Simulation summary

Within PET-OMat-S (machine-learned potential), hexagonal rhenium diboride (under uniaxial strain of -1% in the [1-100] direction) (remark: without LO-TO splitting) is found to have a highest zone-center phonon of 777 cm⁻¹.